Simulation summary

transition-state theory on RPBE//r2SCAN+rVV10 gives the etch step (*GeCl)(*Si)2SiCl + HCl(g) → (*GeCl)(*Si)SiCl2 + *SiH (HCl breaking the Si-Si back bond) on Si0.5Ge0.5(100)-(2×1), with one Cl on each dimer atom (at the Si that starts bonded to Cl at 2.05, Si at 2.34, Si at 2.36 and Ge at 2.47 Å, whose 2.36 Å bond breaks, 1.22 nm² cell) (remark: r2SCAN+rVV10 missed its lab check on barriers; one random arrangement of the alloy) a log₁₀ of the barrier-crossing rate (s⁻¹ per free site) from the gas phase at 25 °C and 1 Torr of -34.7, a log₁₀ of the barrier-crossing rate (s⁻¹ per free site) from the gas phase at 250 °C and 1 Torr of -18.6 and a log₁₀ of the barrier-crossing rate (s⁻¹ per free site) from the gas phase at 600 °C and 1 Torr of -9.9.
transition-state theory on rev-vdW-DF2//r2SCAN+rVV10 gives the etch step (*Ge)SiH3 + HCl(g) → *GeH + SiH3Cl(g) (HCl breaking the last Si-Ge back bond) on Ge(111), with one H on each top Ge atom (1.25 nm² cell) (remark: r2SCAN+rVV10 missed its lab check on barriers) a log₁₀ of the barrier-crossing rate (s⁻¹ per free site) from the gas phase at 25 °C and 1 Torr of -16.1, a log₁₀ of the barrier-crossing rate (s⁻¹ per free site) from the gas phase at 250 °C and 1 Torr of -8.3, a log₁₀ of the barrier-crossing rate (s⁻¹ per free site) from the gas phase at 600 °C and 1 Torr of -4.0, a log10 of the forward rate constant (s⁻¹) at 25 °C, starting from the adsorbed reactant of -9.6 and a log10 of the forward rate constant (s⁻¹) at 250 °C, starting from the adsorbed reactant of -0.8.
transition-state theory on r2SCAN+rVV10 gives the ligand transfer F* + CH3OH → OCH3* + HF, which hands OCH3 to a top Si atom (originally bonded to 3 O and 1 F) on α-cristobalite SiO$_2$(101) with an F coverage of 4.9 nm⁻² (surface unit cell of 1.63 nm²) (remark: this method missed its lab check on barriers) a log10 r (r in s⁻¹ per free site) from the gas phase at 1 Torr, 150 °C of -7.3, a log10 r (r in s⁻¹ per free site) from the gas phase at 1 Torr, 250 °C of -5.7, a log10 r (r in s⁻¹ per free site) from the gas phase at 1 Torr, 350 °C of -4.6, a base-10 logarithm of the forward rate constant in s⁻¹ at 150 °C, with the adsorbed state as the initial state of -1.3, a base-10 logarithm of the forward rate constant in s⁻¹ at 250 °C, with the adsorbed state as the initial state of 1.1 and a base-10 logarithm of the forward rate constant in s⁻¹ at 350 °C, with the adsorbed state as the initial state of 2.8.
transition-state theory on HSE06-D3(BJ)//r2SCAN+rVV10 gives the etch step (*C)3CH + CH3(g) → (*C)3C• + CH4(g) (CH3• taking H) on H-terminated diamond(111), one H per top-layer C atom (0.88 nm² supercell) (remark: this method missed its lab check on barriers; semilocal DFT tends to lower or remove radicals' barriers) a log₁₀ of the barrier-crossing rate (s⁻¹ per free site) from the gas phase at 25 °C and 1 Torr of 0.0, a log₁₀ of the barrier-crossing rate (s⁻¹ per free site) from the gas phase at 250 °C and 1 Torr of 1.7, a log₁₀ of the barrier-crossing rate (s⁻¹ per free site) from the gas phase at 600 °C and 1 Torr of 2.7 and a log10 of the forward rate constant (s⁻¹) at 25 °C, starting from the adsorbed reactant of 6.7.
transition-state theory on HSE06-D3(BJ)//r2SCAN+rVV10 gives the etch step (*Si)3Si(CH3) + HCl(g) → (*Si)3SiCl + CH4(g) (HCl replacing CH3) on silicon (111) with a full monolayer of CH$_3$, one on each top-layer atom (1.15 nm² supercell) (remark: r2SCAN+rVV10 missed its lab check on barriers; a lower path may exist) a log₁₀ of the barrier-crossing rate (s⁻¹ per free site) from the gas phase at 25 °C and 1 Torr of -32.4, a log₁₀ of the barrier-crossing rate (s⁻¹ per free site) from the gas phase at 250 °C and 1 Torr of -16.9, a log₁₀ of the barrier-crossing rate (s⁻¹ per free site) from the gas phase at 600 °C and 1 Torr of -8.6 and a log10 of the forward rate constant (s⁻¹) at 25 °C, starting from the adsorbed reactant of -25.8.
transition-state theory on HSE06-D3(BJ)//r2SCAN+rVV10 gives the reaction H2O(g) → OH* + H* (dissociative adsorption; OH goes to the Ga atom and H to the As atom) at two top atoms that face each other across a trough (bare Ga and bare As) on clean GaAs(110) (1.35 nm² cell) (remark: r2SCAN+rVV10 missed its lab check on barriers) a log10 r (r in s⁻¹ per free site), from the gas phase at 1 Torr and 400 °C of 1.9, a log10 r (r in s⁻¹ per free site), from the gas phase at 1 Torr and 550 °C of 2.0, a log10 r (r in s⁻¹ per free site), from the gas phase at 1 Torr and 700 °C of 2.1, a base-10 logarithm of the rate constant (s⁻¹) at 400 °C, with the adsorbed state as the initial state of 6.1, a base-10 logarithm of the rate constant (s⁻¹) at 550 °C, with the adsorbed state as the initial state of 7.3 and a base-10 logarithm of the rate constant (s⁻¹) at 700 °C, with the adsorbed state as the initial state of 8.2.
transition-state theory on HSE06-D3(BJ)//r2SCAN+rVV10 predicts that the reaction AsH3(g) + Cl* → AsH2* + HCl(g) (exchange with a surface group; the two bonds swap partners) at a surface Sn atom next to Ge on Cl-terminated Ge(001)-(2×1) (surface cell area 2.56 nm²) (remark: not checked against measurements) has a log10 r (r in s⁻¹ per free site), from the gas phase at 1 Torr and 300 °C of -2.2, a log10 r (r in s⁻¹ per free site), from the gas phase at 1 Torr and 400 °C of -1.5, a log10 r (r in s⁻¹ per free site), from the gas phase at 1 Torr and 500 °C of -1.0, a base-10 logarithm of the rate constant (s⁻¹) at 300 °C, with the adsorbed state as the initial state of 6.0, a base-10 logarithm of the rate constant (s⁻¹) at 400 °C, with the adsorbed state as the initial state of 6.9 and a base-10 logarithm of the rate constant (s⁻¹) at 500 °C, with the adsorbed state as the initial state of 7.6.
transition-state theory on HSE06-D3(BJ)//r2SCAN+rVV10 predicts that the etch step COF2(g) → COF (on 1 N) + F (on 1 Si) (COF2 breaking its C-F bond) on clean (10$\bar{1}$0) face of beta-Si$_3$N$_4$ (1.32 nm² supercell) (remark: not checked against measurements; a higher saddle may lie on the way; a lower path may exist) has a log₁₀ of the barrier-crossing rate (s⁻¹ per free site) from the gas phase at 250 °C and 1 Torr of 1.1, a log₁₀ of the barrier-crossing rate (s⁻¹ per free site) from the gas phase at 600 °C and 1 Torr of 1.3, a log10 of the forward rate constant (s⁻¹) at 25 °C, starting from the adsorbed reactant of -1.7, a log10 of the forward rate constant (s⁻¹) at 250 °C, starting from the adsorbed reactant of 4.4 and a log10 of the forward rate constant (s⁻¹) at 600 °C, starting from the adsorbed reactant of 7.8.
transition-state theory on RPBE//r2SCAN+rVV10 predicts that the reaction AsH3(g) + Cl* → AsH2* + HCl(g) (exchange with a surface group; the molecule's H atom bonds to the surface group's Cl atom, and the rest of the molecule stays on the surface) at a surface Ga atom on otherwise uncovered (110) surface of GaSb (H bonded to a neighbouring Sb, A = 1.58 nm² per cell) (remark: not checked against measurements) has a log10 r (r in s⁻¹ per free site), from the gas phase at 1 Torr and 400 °C of -1.8, a log10 r (r in s⁻¹ per free site), from the gas phase at 1 Torr and 550 °C of -0.8 and a log10 r (r in s⁻¹ per free site), from the gas phase at 1 Torr and 700 °C of -0.1.
transition-state theory on HSE06-D3(BJ)//r2SCAN+rVV10 with a CCSD(T) cluster correction gives the etch step (*C)3Si• + CH3Cl(g) → (*C)3SiCl + CH3(g) (the dangling bond taking Cl from CH3Cl) on 4H-SiC(0001), with one H on each top Si atom (0.98 nm² cell) (remark: this method missed its lab check on barriers; on the hexagonally stacked one of this polytype's two terraces; semilocal DFT tends to lower or remove radicals' barriers) a log₁₀ of the barrier-crossing rate (s⁻¹ per free site) from the gas phase at 25 °C and 1 Torr of 2.0, a log₁₀ of the barrier-crossing rate (s⁻¹ per free site) from the gas phase at 250 °C and 1 Torr of 2.6, a log₁₀ of the barrier-crossing rate (s⁻¹ per free site) from the gas phase at 600 °C and 1 Torr of 3.1, a log10 of the forward rate constant (s⁻¹) at 25 °C, starting from the adsorbed reactant of 8.0 and a log10 of the forward rate constant (s⁻¹) at 250 °C, starting from the adsorbed reactant of 9.7.
transition-state theory on ωB97M-V//r2SCAN+rVV10 predicts that the reaction N2H4(g) → NH2* + NH2* (dissociative adsorption; NH2 goes to the Al adatom and NH2 to the N rest atom) at an adatom and the nearest rest atom (bare Al and bare N) on clean AlN(000-1)-2×2 with Al adatoms (1.00 nm² cell) (remark: r2SCAN+rVV10 missed its lab check on barriers) has a log10 r (r in s⁻¹ per free site), from the gas phase at 1 Torr and 1100 °C of 3.6, a log10 r (r in s⁻¹ per free site), from the gas phase at 1 Torr and 1350 °C of 3.4, a log10 r (r in s⁻¹ per free site), from the gas phase at 1 Torr and 1600 °C of 3.3, a base-10 logarithm of the rate constant (s⁻¹) at 1100 °C, with the adsorbed state as the initial state of 6.3, a base-10 logarithm of the rate constant (s⁻¹) at 1350 °C, with the adsorbed state as the initial state of 7.3 and a base-10 logarithm of the rate constant (s⁻¹) at 1600 °C, with the adsorbed state as the initial state of 8.0.
transition-state theory on r2SCAN+rVV10 gives the reaction O-La(iPrCp)2* + H2O → O-La(iPrCp)(OH)* + iPrCpH (co-reactant's ligand exchange; following O-H* + La(iPrCp)3 → O-La(iPrCp)2* + iPrCpH; the grafted La is bonded to one O and two OH of the surface) on hydroxylated hexagonal La2O3(0001), with 10.0 OH per nm² (1.20 nm² cell) (remark: this method missed its lab check on barriers; the barrier may be largely the molecule's release from another site; the products lie above the transition state) a log10 r (r in s⁻¹ per free site), from the gas phase at 1 Torr and 100 °C of 3.2, a log10 r (r in s⁻¹ per free site), from the gas phase at 1 Torr and 200 °C of 3.0, a log10 r (r in s⁻¹ per free site), from the gas phase at 1 Torr and 300 °C of 2.9, a log10 r (r in s⁻¹ per free site), from the gas phase at 1 Torr and 400 °C of 2.9, a base-10 logarithm of the rate constant (s⁻¹) at 100 °C, with the adsorbed state as the initial state of 3.7 and a base-10 logarithm of the rate constant (s⁻¹) at 200 °C, with the adsorbed state as the initial state of 5.7.
transition-state theory on rev-vdW-DF2//r2SCAN+rVV10 gives the reaction H2(g) + CH3* → H* + CH4(g) (exchange with a surface group; the molecule's H atom bonds to the surface group's C atom, and the rest of the molecule stays on the surface) at a surface In atom on otherwise clean InSb(110) (a neighbouring Sb bears H, 1.80 nm² cell) (remark: not checked against measurements) a log10 r (r in s⁻¹ per free site), from the gas phase at 1 Torr and 300 °C of -7.9, a log10 r (r in s⁻¹ per free site), from the gas phase at 1 Torr and 400 °C of -6.3 and a log10 r (r in s⁻¹ per free site), from the gas phase at 1 Torr and 500 °C of -5.1.
transition-state theory on r2SCAN+rVV10 gives the etch step CF4(g) → CF3 (on 1 O and 1 Sr) + F (on 4 Sr and 1 Ti), with the surface's Ti-O, Sr-O and Sr-O parted (CF4 breaking its C-F bond) on tetragonal SrTiO$_3$(001) exposing a bare SrO surface plane (surface unit cell of 1.21 nm²) (remark: not checked against measurements) a log10 r (r in s⁻¹ per free site) from the gas phase at 1 Torr, 25 °C of -18.4, a log10 r (r in s⁻¹ per free site) from the gas phase at 1 Torr, 250 °C of -9.5, a log10 r (r in s⁻¹ per free site) from the gas phase at 1 Torr, 600 °C of -4.5, a base-10 logarithm of the forward rate constant in s⁻¹ at 25 °C, with the adsorbed state as the initial state of -12.6, a base-10 logarithm of the forward rate constant in s⁻¹ at 250 °C, with the adsorbed state as the initial state of -2.0 and a base-10 logarithm of the forward rate constant in s⁻¹ at 600 °C, with the adsorbed state as the initial state of 3.7.
transition-state theory on r2SCAN+rVV10 gives the reaction OH* + EtOH → OEt* + H2O (surface group's replacement) on a-InGaZnO$_4$ surface with an areal OH density of 6.9 × 10¹⁴ cm⁻² (1.16 nm² surface cell) (remark: not checked against measurements; one patch of a glass that a learned potential made; the barrier may be largely the molecule's release from another site; the products lie above the transition state) a log10 of the barrier-crossing rate in s⁻¹ per vacant site from the gas phase at 300 °C and 1 Torr of 4.2, a log10 of the barrier-crossing rate in s⁻¹ per vacant site from the gas phase at 400 °C and 1 Torr of 3.6, a log_10 k(100 °C) for barrier crossing by the adsorbed reactant (k in s⁻¹) of 4.3, a log_10 k(200 °C) for barrier crossing by the adsorbed reactant (k in s⁻¹) of 6.1, a log_10 k(300 °C) for barrier crossing by the adsorbed reactant (k in s⁻¹) of 7.3 and a log_10 k(400 °C) for barrier crossing by the adsorbed reactant (k in s⁻¹) of 8.1.
transition-state theory on rev-vdW-DF2//r2SCAN+rVV10 predicts that the etch step CH3Cl(g) → CH3 (on 1 P) + Cl (on 1 In) (CH3Cl breaking its C-Cl bond) on clean (110) surface of InP (surface unit cell of 1.47 nm²) (remark: not checked against measurements) has a log10 r (r in s⁻¹ per free site) from the gas phase at 1 Torr, 25 °C of 0.4, a log10 r (r in s⁻¹ per free site) from the gas phase at 1 Torr, 250 °C of 1.1, a log10 r (r in s⁻¹ per free site) from the gas phase at 1 Torr, 600 °C of 1.6, a base-10 logarithm of the forward rate constant in s⁻¹ at 25 °C, with the adsorbed state as the initial state of 3.5, a base-10 logarithm of the forward rate constant in s⁻¹ at 250 °C, with the adsorbed state as the initial state of 7.2 and a base-10 logarithm of the forward rate constant in s⁻¹ at 600 °C, with the adsorbed state as the initial state of 9.2.
transition-state theory on HSE06-D3(BJ)//r2SCAN+rVV10 gives the ligand transfer F* + SiHCl(CH3)2 → Cl* + SiHF(CH3)2, which hands Cl to a top Cd atom (originally bonded to 7 F) on CdF$_2$ (111) (surface unit cell of 1.50 nm²) (remark: r2SCAN+rVV10 missed its lab check on barriers) a log10 r (r in s⁻¹ per free site) from the gas phase at 1 Torr, 150 °C of 3.9, a log10 r (r in s⁻¹ per free site) from the gas phase at 1 Torr, 250 °C of 3.3, a log10 r (r in s⁻¹ per free site) from the gas phase at 1 Torr, 350 °C of 3.0, a base-10 logarithm of the forward rate constant in s⁻¹ at 150 °C, with the adsorbed state as the initial state of 9.4, a base-10 logarithm of the forward rate constant in s⁻¹ at 250 °C, with the adsorbed state as the initial state of 9.9 and a base-10 logarithm of the forward rate constant in s⁻¹ at 350 °C, with the adsorbed state as the initial state of 10.2.